Computed values

| formula | case | functional | remark | initial-state chemical shift of the In 1s binding energy from its mean in the defect-free film [eV] | initial-state In 1s core-level binding energy shift relative to the same atom in the defect-free structure [eV] |
|---|---|---|---|---|---|
| a-InGaZnO4 (cooling rate 270 K/ps) | In atom (bonded to 6 O; to 5 O without the defect; 3.98 Å from the defect) at an O vacancy (charge +2; the missing O was bonded to 2 Ga and 1 Zn; nearest metals Ga at 2.1 Å, Ga at 2.7 Å, Zn at 2.7 Å, Ga at 3.4 Å and Zn at 3.9 Å) | DFT-r2SCAN | not checked against measurements; a learned potential made the glass; without the cell's charged background, about 0.2 eV higher per unit of positive charge; with the core hole its sign may differ | -0.24 | -0.19 |